Simulation summary

[r2SCAN] AgNiTh (Cmcm): shear modulus G = 30 GPa, E-modulus = 81 GPa
[r2SCAN] RaSb2O6 (Cmcm): largest principal value of the r2SCAN BTE lattice thermal conductivity tensor at 300 K = 9.14 W/m-K
[r2SCAN] NiAg2F6 (P42/mnm): heat of formation = -1.61 eV per atom
[r²SCAN+rVV10] Cd4CaTe5 (100) surface (I-4m2): E_surf = 0.38 J/m²
[r2SCAN] Ir2Ca3O9 (R-3c): largest atom-resolved magnetic moment = 0.91 μ_B, volume magnetization μ_0M = 0.00 T, energy of the lowest non-ferromagnetic order relative to the ferromagnetic state = -110 meV per magnetic atom
[HSE06] SnRu (P213), temperature: 300: BTE-calculated κ_latt in the direction of easiest heat flow at 300 K (DFT-HSE06) = 7.41 W/m-K, mean lattice contribution to the thermal conductivity at 300 K with all elements monoisotopic (Boltzmann equation, HSE06) = 7.75 W/m-K, relative weight of the four-phonon channel in the scattering of phonons that carry heat, from HSE06-based Boltzmann transport at 300 K = 4.0 %, phonon MFP at 50% of cumulative κ_L at 300 K from the HSE06 Boltzmann transport equation = 29.3 nm, phonon thermal conductivity along a at 300 K from the BTE with HSE06 force constants = 7.41 W/m-K, κ_L along b at 300 K (BTE, HSE06) = 7.41 W/m-K
[r2SCAN] PuSb (P4/mmm): density = 10.98 g/cm³, E_compound − E_competing phases = 91 meV/atom, cohesive energy = 3.83 eV per atom, total density of states (TDOS) at E_F = 1.14 per eV per atom; vs measured: PuSb (fcc, Fm-3m): density 9.86 g/cm³
[HSE06] ordered Mg0.5Zn0.5Te (P-4m2): theoretical lowest direct bandgap = 2.47 eV, density = 4.57 g/cm³, E_compound − E_competing phases = 16 meV/atom
[r²SCAN with independent particles and HSE06's gap, at 589 nm] Al8GeO14 (Pmc21): optical birefringence at λ = 589 nm (provided ħω is below the direct bandgap) = 0.002, index of refraction at λ = 589 nm (if hν is below the direct bandgap) = 1.63
[r²SCAN+U] VLiF5 (C2/c): density = 2.96 g/cm³, E_compound − E_competing phases = 14 meV/atom
[strained cells' levels (r²SCAN, without spin-orbit coupling)] HfLaSbO6 (P312): electron deformation potential = 4.0 eV
[r²SCAN+rVV10] CaSHI (P63mc): bulk elastic modulus = 19 GPa
[Boltzmann equation in r²SCAN, with Zr's mass set to 27] ZrY2O5 (Pnma), temperature: 300, mass of: Zr, mass: 27.0: average lattice thermal conductivity at 300 K (BTE, r2SCAN) with the atomic mass of one element changed = 5.59 W/m-K, maximum directional κ_L at 300 K from the r2SCAN phonon Boltzmann transport equation with one element's mass modified = 7.99 W/m-K, κ_lat along the lowest-conductivity axis (T = 300 K, BTE, r²SCAN, mass of one atomic species changed) = 4.22 W/m-K, r2SCAN-BTE phonon thermal conductivity anisotropy factor (highest/lowest direction) at 300 K after changing the atomic mass of one element = 1.90, mean phonon thermal conductivity of the isotopically pure crystal at 300 K from the Boltzmann transport equation in r2SCAN, with the mass of one element altered = 5.62 W/m-K, mean relative phonon linewidth at 300 K (BTE, r2SCAN, one element's mass changed) = 2.40 %
[r²SCAN+rVV10] ordered Rb0.5Na0.5TaO3 (Amm2): density = 7.45 g/cm³, E_compound − E_competing phases = 16 meV/atom, cohesive energy = 6.45 eV per atom
[r²SCAN+rVV10] Y2Te (I4/mmm): heat of formation = -1.00 eV per atom
[r2SCAN] FeB-type TiB (102) surface: E_surf = 2.99 J/m²